Simulation summary

We ran r2SCAN+rVV10 on amorphous Sc46Al33La21 oxide (remark: a learned potential made the glass) and found that its density is 4.307 g/cm³, its Young's modulus is 119 GPa, its mean coordination of the cations is 5.59, its mean bond length is 2.127 Å and its formation energy is -3.61 eV/atom.
We ran r2SCAN+rVV10 on a-HfO2-SiO2-ZrO2-MgO (molar ratio 47:31:13:9) (remark: a learned potential made the glass) and found that its density is 6.330 g/cm³, its Young's modulus is 120 GPa, its mean coordination of the cations is 5.51, its mean bond length is 2.000 Å and its formation energy is -3.41 eV/atom.
When amorphous SiO2/ZrO2-doped HfO2 (17 mol% SiO2 and 5 mol% ZrO2) is calculated with r2SCAN+rVV10 (remark: a learned potential made the glass), the density is 8.041 g/cm³, the Young's modulus is 130 GPa, the mean coordination of the cations is 5.96, the mean bond length is 2.055 Å and the formation energy is -3.58 eV/atom.
When a-Zr0.91Hf0.09O1.11N0.6 is calculated with r2SCAN+rVV10 (remark: a learned potential made the glass), the density is 5.946 g/cm³, the Young's modulus is 149 GPa, the mean coordination of the cations is 6.13, the mean bond length is 2.154 Å and the formation energy is -2.92 eV/atom.
We ran a learned potential on a-La2O3-Al2O3-SiO2-TiO2 (molar ratio 44.6:33.9:12.5:8.9) and found that its density is 4.833 g/cm³, its number density is 68.35 atoms/nm³ and its mean coordination of the cations is 5.656.
When a-Y2O3-ZrO2-TiO2 (molar ratio 53.8:27.7:18.5) is calculated with r2SCAN+rVV10 (remark: a learned potential made the glass), the density is 5.084 g/cm³, the Young's modulus is 115 GPa, the mean coordination of the cations is 6.24, the mean bond length is 2.228 Å and the formation energy is -3.76 eV/atom.
We ran r2SCAN+rVV10 on a-Ge46S22Se19Te13 (remark: a learned potential made the glass) and found that its density is 4.482 g/cm³, its Young's modulus is 29.9 GPa, its mean coordination is 2.90, its mean bond length is 2.476 Å and its formation energy is -0.115 eV/atom.
We ran r2SCAN+rVV10 on a-In2O3-SnO2-Al2O3-Ga2O3 (molar ratio 56.5:26.1:11.3:6.1) (remark: a learned potential made the glass) and found that its density is 6.296 g/cm³, its Young's modulus is 111 GPa, its mean coordination of the cations is 5.42, its mean bond length is 2.083 Å and its formation energy is -1.97 eV/atom.
When a-Te33Ge31Se23In13 is calculated with r2SCAN+rVV10 (remark: a learned potential made the glass), the density is 5.340 g/cm³, the Young's modulus is 27.7 GPa, the mean coordination is 3.07, the mean bond length is 2.679 Å and the formation energy is -0.158 eV/atom.
When a-Al2O3-Y2O3-HfO2 (molar ratio 52.7:25.9:21.4) is calculated with r2SCAN+rVV10 (remark: a learned potential made the glass), the density is 4.707 g/cm³, the Young's modulus is 131 GPa, the mean coordination of the cations is 5.27, the mean bond length is 2.025 Å and the formation energy is -3.49 eV/atom.
We ran r2SCAN+rVV10 on amorphous Ge16As8Se76 (remark: a learned potential made the glass) and found that its density is 4.242 g/cm³, its Young's modulus is 12.9 GPa, its mean coordination is 2.40, its mean bond length is 2.384 Å and its formation energy is -0.0883 eV/atom.
We ran r2SCAN+rVV10 on a-Ta2O5-SiO2-ZrO2-HfO2 (molar ratio 66.7:15:10:8.3) (remark: a learned potential made the glass) and found that its density is 6.958 g/cm³, its Young's modulus is 81.4 GPa, its mean coordination of the cations is 5.48, its mean bond length is 1.948 Å and its formation energy is -3.06 eV/atom.
We ran r2SCAN+rVV10 on a-In2O3-SnO2-Al2O3-SiO2 (molar ratio 27:34:14.9:24.1) (remark: a learned potential made the glass) and found that its density is 5.305 g/cm³, its Young's modulus is 111 GPa, its mean coordination of the cations is 5.22, its mean bond length is 1.998 Å and its formation energy is -2.26 eV/atom.
We ran r2SCAN+rVV10 on amorphous Al39Si31Hf21Zr9 oxynitride with 50% N (remark: a learned potential made the glass) and found that its density is 5.019 g/cm³, its Young's modulus is 174 GPa, its mean coordination of the cations is 4.68, its mean bond length is 1.925 Å and its formation energy is -2.26 eV/atom.
When a-Al0.73La0.27O1.15N0.24 is calculated with r2SCAN+rVV10 (remark: a learned potential made the glass), the density is 4.248 g/cm³, the Young's modulus is 119 GPa, the mean coordination of the cations is 4.90, the mean bond length is 2.076 Å and the formation energy is -3.02 eV/atom.
We ran r2SCAN+rVV10 on a-TiO2-HfO2 (molar ratio 55:45) (remark: a learned potential made the glass) and found that its density is 6.704 g/cm³, its Young's modulus is 143 GPa, its mean coordination of the cations is 6.17, its mean bond length is 2.033 Å and its formation energy is -3.50 eV/atom.
We ran r2SCAN+rVV10 on a-S76Ge11In7Te6 (remark: a learned potential made the glass) and found that its density is 2.963 g/cm³, its Young's modulus is 16.1 GPa, its mean coordination is 2.46, its mean bond length is 2.282 Å and its formation energy is -0.136 eV/atom.
We ran r2SCAN on amorphous Zr36Ir26Cu21Ta17 alloy (remark: a learned potential made the glass) and found that its density is 11.88 g/cm³, its mean coordination is 12.1, its mean bond length is 2.924 Å and its formation energy is -0.396 eV/atom.
When a-ZrO2-Al2O3-HfO2 (molar ratio 56.8:18.3:24.9) is calculated with r2SCAN+rVV10 (remark: a learned potential made the glass), the density is 5.747 g/cm³, the Young's modulus is 144 GPa, the mean coordination of the cations is 5.81, the mean bond length is 2.041 Å and the formation energy is -3.54 eV/atom.
We ran r2SCAN+rVV10 on a-Te63Sb19Ge18 (remark: a learned potential made the glass) and found that its density is 5.697 g/cm³, its Young's modulus is 22.2 GPa, its mean coordination is 2.73, its mean bond length is 2.803 Å and its formation energy is 0.0254 eV/atom.
When a-Al0.57Si0.43O0.7N0.67 is calculated with r2SCAN+rVV10 (remark: a learned potential made the glass), the density is 3.039 g/cm³, the Young's modulus is 191 GPa, the mean coordination of the cations is 4.18, the mean bond length is 1.790 Å and the formation energy is -2.12 eV/atom.
When amorphous As47Sb11.5Se41.5 is calculated with a learned potential, the density is 4.568 g/cm³, the number density is 33.55 atoms/nm³ and the mean coordination is 2.617.
When a-Ta2O5-HfO2 (molar ratio 43.9:56.1) is calculated with r2SCAN+rVV10 (remark: a learned potential made the glass), the density is 8.014 g/cm³, the Young's modulus is 109 GPa, the mean coordination of the cations is 5.90, the mean bond length is 2.020 Å and the formation energy is -3.26 eV/atom.
When a-Si0.45Hf0.3Al0.25O1.18N0.46 is calculated with r2SCAN+rVV10 (remark: a learned potential made the glass), the density is 5.057 g/cm³, the Young's modulus is 132 GPa, the mean coordination of the cations is 4.69, the mean bond length is 1.886 Å and the formation energy is -2.65 eV/atom.